First-principles data

With PBE0-D3(BJ)/SMD//B3LYP-D4, we obtain for the conversion of H3PO4 and Sn(OH)3(OSnF3) to SnF3(OP(O)(OH)2) and Sn(OH)4 in aqueous medium (1 M undissociated species in pure water, implicit solvent only) (remark: checked against only a few measurements) a Gibbs free energy of reaction at 25 °C of 10.1 kJ mol⁻¹.

With ωB97M-V/SMD//B3LYP-D4, we obtain for the aqueous-phase reaction between HF and In(NH2)2(NH3)(NHIn(NH2)2(NH3)) producing InF(NH2)2(NH3) and In(NH2)3(NH3) (1 M undissociated species in pure water, implicit solvent only) (remark: checked against only a few measurements; the continuum hydrates HF too weakly) a Gibbs free energy of reaction at 25 °C of -76.1 kJ mol⁻¹ and an electronic energy of reaction of -57.0 kJ mol⁻¹.

With ωB97M-V/SMD//B3LYP-D4, we obtain for the reaction CH3C(O)OOH + SiH3(NH2) → CH3COOH + SiH2(OH)(NH2) in aqueous solution (1 M undissociated species in pure water, implicit solvent only) (remark: checked against only a few measurements) a Gibbs free energy of reaction at 25 °C of -442.9 kJ mol⁻¹ and an electronic energy of reaction of -449.8 kJ mol⁻¹.

With PBE0-D3(BJ)/SMD//B3LYP-D4, we obtain for the reaction S(O)2(OH)(OOH) + GeH(SiH3)3 → H2SO4 + Ge(OH)(SiH3)3 in aqueous solution (1 M undissociated species in pure water, implicit solvent only) (remark: checked against only a few measurements) a Gibbs free energy of reaction at 25 °C of -357.9 kJ mol⁻¹.

Calculations on the reaction HF + SiH3(OH) → SiH2F(OH) + H2 in aqueous solution (1 M undissociated species in pure water, implicit solvent only) with ωB97M-V/SMD//B3LYP-D4 (remark: checked against only a few measurements; the continuum hydrates HF too weakly) yield a Gibbs free energy of reaction at 25 °C of -118.0 kJ mol⁻¹ and an electronic energy of reaction of -114.9 kJ mol⁻¹.

With PBE0-D3(BJ)/SMD//B3LYP-D4, we obtain for the aqueous reaction HOCl + GeH3(GeH3) → HCl + GeH2(OH)(GeH3) (undissociated molecules at 1 mol/L in pure water, no explicit solvent) (remark: checked against only a few measurements) a Gibbs free energy of reaction at 25 °C of -265.2 kJ mol⁻¹.

With ωB97M-V/SMD//B3LYP-D4, we obtain for the reaction Br2 + Ge(OH)2(GeH3)2 → GeH3Br + GeBr(OH)2(GeH3) in aqueous solution (1 M undissociated species in pure water, implicit solvent only) (remark: checked against only a few measurements) a Gibbs free energy of reaction at 25 °C of -253.8 kJ mol⁻¹ and an electronic energy of reaction of -254.9 kJ mol⁻¹.

Calculations on the aqueous reaction HOOCCOOH + Ge(OH)3(OSiH3) → Ge(OH)3(OC(O)(C(O)(OH))) + SiH3(OH) (1 M undissociated species in pure water, implicit solvent only) with LC-ωPBE-D3(BJ)/SMD//B3LYP-D4 (remark: checked against only a few measurements) yield a Gibbs free energy of reaction at 25 °C of 14.5 kJ mol⁻¹.

Calculations on the aqueous-phase reaction of Ga(OH)2(NHGaF(OH)(H2O))(H2O) with H2O2 to give GaF(OH)(OOH)(H2O) and Ga(OH)2(NH2)(H2O) (1 M undissociated species in pure water, implicit solvent only) with ωB97M-V/SMD//B3LYP-D4 (remark: checked against only a few measurements) yield a Gibbs free energy of reaction at 25 °C of 9.2 kJ mol⁻¹ and an electronic energy of reaction of 21.1 kJ mol⁻¹.

With ωB97M-V/C-PCM//B3LYP-D4, we obtain for the aqueous reaction H2O + [SiF3(OAl(OH)3)]⁻ → SiF3(OH) + [Al(OH)4]⁻ (1 M undissociated species in pure water, implicit solvent only) (remark: checked against only a few measurements) a Gibbs free energy of reaction at 25 °C of 47.9 kJ mol⁻¹.

Calculations on the aqueous reaction HF + C6H8O3Si (SMILES O[Si](O)(O)c1ccccc1) → SiF(OH)3 + C6H6 (SMILES c1ccccc1) (1 M undissociated species in pure water, implicit solvent only) with r²SCAN-D4/SMD//B3LYP-D4 (remark: checked against only a few measurements; the continuum hydrates HF too weakly) yield a Gibbs free energy of reaction at 25 °C of -148.8 kJ mol⁻¹.

Calculations on the aqueous-phase reaction between HCl and Sn(OH)(CH3)2(OSn(OH)2(CH3)) producing SnCl(OH)(CH3)2 and Sn(OH)3(CH3) (1 M undissociated species in pure water, implicit solvent only) with ωB97M-V/SMD//B3LYP-D4 (remark: checked against only a few measurements) yield a Gibbs free energy of reaction at 25 °C of -78.4 kJ mol⁻¹ and an electronic energy of reaction of -64.0 kJ mol⁻¹.

Calculations on the aqueous reaction between Si(OH)(NH2)2(N(SiH3)2) and H2O2 yielding Si(OH)(NH2)2(OOH) plus SiH3(NHSiH3) (1 M undissociated species in pure water, implicit solvent only) with ωB97M-V/SMD//B3LYP-D4 (remark: checked against only a few measurements) yield a Gibbs free energy of reaction at 25 °C of -21.4 kJ mol⁻¹ and an electronic energy of reaction of -10.5 kJ mol⁻¹.

Calculations on the reaction H3PO4 + HfF3(NH2) → NH3 + P(O)(OH)2(OHfF3) in aqueous solution (1 M undissociated species in pure water, implicit solvent only) with ωB97M-V/C-PCM//B3LYP-D4 (remark: checked against only a few measurements) yield a Gibbs free energy of reaction at 25 °C of -65.0 kJ mol⁻¹.

With PBE0-D3(BJ)/SMD//B3LYP-D4, we obtain for the aqueous reaction H2O + SiF(OH)2(GeH3) → SiF(OH)3 + GeH4 (undissociated molecules at 1 mol/L in pure water, no explicit solvent) (remark: checked against only a few measurements) a Gibbs free energy of reaction at 25 °C of -95.3 kJ mol⁻¹.

With DLPNO-CCSD(T)/CBS//B3LYP-D4 plus ωB97M-V/SMD solvation, we obtain for the reaction CH3C(O)OOH + SiH2(OH)2 → CH3COOH + SiH(OH)3 in aqueous solution (1 M undissociated species in pure water, implicit solvent only) (remark: checked against only a few measurements) a Gibbs free energy of reaction at 25 °C of -461.5 kJ mol⁻¹.

Calculations on the aqueous reaction NH2OH + H16Si10 (SMILES [SiH2]1[SiH]2[SiH2][SiH]3[SiH2][SiH]1[SiH2][SiH]([SiH2]2)[SiH2]3) → H17NOSi10 (SMILES NO[Si]12[SiH2][SiH]3[SiH2][SiH]([SiH2][SiH]([SiH2]3)[SiH2]1)[SiH2]2) + H2 (1 M undissociated species in pure water, implicit solvent only) with ωB97M-V/C-PCM//B3LYP-D4 (remark: checked against only a few measurements) yield a Gibbs free energy of reaction at 25 °C of -35.0 kJ mol⁻¹.

With r²SCAN-D4/SMD//B3LYP-D4, we obtain for the reaction HCl + Ge(OH)(SiH3)3 → H2O + GeCl(SiH3)3 in aqueous solution (1 M undissociated species in pure water, implicit solvent only) (remark: checked against only a few measurements) a Gibbs free energy of reaction at 25 °C of -59.9 kJ mol⁻¹.

Calculations on the reaction H3PO4 + TiF3(OSi(OH)3) → TiF3(OP(O)(OH)2) + Si(OH)4 in aqueous solution (1 M undissociated species in pure water, implicit solvent only) with ωB97M-V/SMD//B3LYP-D4 (remark: checked against only a few measurements) yield a Gibbs free energy of reaction at 25 °C of 10.4 kJ mol⁻¹ and an electronic energy of reaction of 13.8 kJ mol⁻¹.

With DLPNO-CCSD(T)/CBS//B3LYP-D4 plus ωB97M-V/SMD solvation, we obtain for the reaction Br2 + AlCl2(NH2)(H2O) → NH2Br + AlBrCl2(H2O) in aqueous solution (1 M undissociated species in pure water, implicit solvent only) (remark: checked against only a few measurements) a Gibbs free energy of reaction at 25 °C of 56.1 kJ mol⁻¹.

With DLPNO-CCSD(T)/CBS//B3LYP-D4 plus ωB97M-V/SMD solvation, we obtain for the aqueous reaction H2O + Ti(OH)(OSiH3)3 → SiH3(OH) + Ti(OH)2(OSiH3)2 (undissociated molecules at 1 mol/L in pure water, no explicit solvent) (remark: checked against only a few measurements) a Gibbs free energy of reaction at 25 °C of 17.6 kJ mol⁻¹.

With DLPNO-CCSD(T)/CBS//B3LYP-D4 plus ωB97M-V/SMD solvation, we obtain for the reaction H2O2 + Si(OH)3(SiH2PH2) → H2O + Si(OH)3(OSiH2PH2) in aqueous solution (1 M undissociated species in pure water, implicit solvent only) (remark: checked against only a few measurements) a Gibbs free energy of reaction at 25 °C of -559.4 kJ mol⁻¹.

Calculations on the aqueous-phase process Si(OH)(CH3)(OSiH3)2 + H3PO4 → CH4 + Si(OH)(OSiH3)2(OP(O)(OH)2) (1 M undissociated species in pure water, implicit solvent only) with r²SCAN-D4/SMD//B3LYP-D4 (remark: checked against only a few measurements) yield a Gibbs free energy of reaction at 25 °C of -94.0 kJ mol⁻¹.

With PBE0-D3(BJ)/SMD//B3LYP-D4, we obtain for the reaction HF + Cd(OH)(SH)(H2O)2 → H2S + CdF(OH)(H2O)2 in aqueous solution (1 M undissociated species in pure water, implicit solvent only) (remark: checked against only a few measurements; the continuum hydrates HF too weakly) a Gibbs free energy of reaction at 25 °C of 32.6 kJ mol⁻¹.

With ωB97M-V/C-PCM//B3LYP-D4, we obtain for the aqueous reaction H2O + In(OH)2(OInCl2(H2O))(H2O) → InCl2(OH)(H2O) + In(OH)3(H2O) (undissociated molecules at 1 mol/L in pure water, no explicit solvent) (remark: checked against only a few measurements) a Gibbs free energy of reaction at 25 °C of 45.7 kJ mol⁻¹.

Calculations on the reaction HCl + AlCl2(SbH2)(H2O) → AlCl3(H2O) + SbH3 in aqueous solution (1 M undissociated species in pure water, implicit solvent only) with r²SCAN-D4/SMD//B3LYP-D4 (remark: checked against only a few measurements) yield a Gibbs free energy of reaction at 25 °C of -111.5 kJ mol⁻¹.

Calculations on the aqueous reaction HF + Sn(OH)3(NHSnF3) → SnF4 + Sn(OH)3(NH2) (undissociated molecules at 1 mol/L in pure water, no explicit solvent) with LC-ωPBE-D3(BJ)/SMD//B3LYP-D4 (remark: checked against only a few measurements; the continuum hydrates HF too weakly) yield a Gibbs free energy of reaction at 25 °C of -5.1 kJ mol⁻¹.

With ωB97M-V/SMD//B3LYP-D4, we obtain for the reaction HCl + Zn(OH)(TeH)(H2O)2 → ZnCl(OH)(H2O)2 + TeH2 in aqueous solution (1 M undissociated species in pure water, implicit solvent only) (remark: checked against only a few measurements) a Gibbs free energy of reaction at 25 °C of -36.0 kJ mol⁻¹ and an electronic energy of reaction of -31.6 kJ mol⁻¹.

Calculations on the conversion of H3PO4 and Cd(OH)(SeH)(H2O)2 to P(O)(OH)2(OCd(OH)(H2O)2) and SeH2 in aqueous medium (1 M undissociated species in pure water, implicit solvent only) with PBE0-D3(BJ)/SMD//B3LYP-D4 (remark: checked against only a few measurements) yield a Gibbs free energy of reaction at 25 °C of 13.6 kJ mol⁻¹.

With PBE0-D3(BJ)/SMD//B3LYP-D4, we obtain for the reaction H2O2 + Si(OSiH3)3(NHSiH3) → SiH3(NH2) + Si(OOH)(OSiH3)3 in aqueous solution (1 M undissociated species in pure water, implicit solvent only) (remark: checked against only a few measurements) a Gibbs free energy of reaction at 25 °C of -3.7 kJ mol⁻¹.

Calculations on the reaction H2O2 + GeF2(OH)(GeH3) → H2O + GeF2(OH)(OGeH3) in aqueous solution (1 M undissociated species in pure water, implicit solvent only) with r²SCAN-D4/SMD//B3LYP-D4 (remark: checked against only a few measurements) yield a Gibbs free energy of reaction at 25 °C of -335.6 kJ mol⁻¹.

With PBE0-D3(BJ)/SMD//B3LYP-D4, we obtain for the reaction H2O + SiH2(OH)(SiH3) → SiH(OH)2(SiH3) + H2 in aqueous solution (1 M undissociated species in pure water, implicit solvent only) (remark: checked against only a few measurements) a Gibbs free energy of reaction at 25 °C of -70.6 kJ mol⁻¹.